Simulation summary

At the r2SCAN+rVV10 level, As<sub>2</sub>Se<sub>2</sub>S (space group P2<sub>1</sub>/m, #11) shows a magnetization M of 0.00 μB/atom.

At the r2SCAN+rVV10 level, NiCa<sub>2</sub>O<sub>3</sub>Br (space group P4/nmm, #129) shows a calculated electronic band gap of 0.00 eV.

At the r2SCAN level, a Re<sub>2</sub>Ta<sub>3</sub>(110) slab (space group I4/mmm, #139) shows a surface formation energy of 3.29 J/m2.

At the r2SCAN+rVV10 level, TcTe7S4O27F (space group P1) shows a ρ<sub>calc</sub> of 4.60 g/cc, a signed distance to the hull of all other phases (positive above) of 45 meV atom⁻¹ and an E<sub>coh</sub> per atom of 4.14 eV/atom.

According to r2SCANh, Y4Bi4Sn6RuWO28 (space group P1) has a cell volume per atom of 13.1 Å³ per atom.

At the r2SCAN+rVV10 level, Ga<sub>4</sub>PtCsGe<sub>2</sub> (space group P4/mmm, #123) (face: (0 0 1)) shows a {001} Wulff area fraction of 34 %.

According to r2SCAN, FeMn<sub>4</sub>B<sub>5</sub> (space group Pnma, #62) has a ρ<sub>calc</sub> of 6.62 g/cc, a signed distance to the hull of all other phases (positive above) of 3 meV atom⁻¹, an E<sub>coh</sub> per atom of 5.29 eV/atom and a total density of states (TDOS) at E<sub>F</sub> of 0.28 per eV per atom.

According to r2SCAN+rVV10, In<sub>3</sub>SbAsP (space group Cm, #8) has a ρ<sub>calc</sub> of 5.42 g/cc, a signed distance to the hull of all other phases (positive above) of 22 meV atom⁻¹ and an E<sub>coh</sub> per atom of 3.17 eV/atom.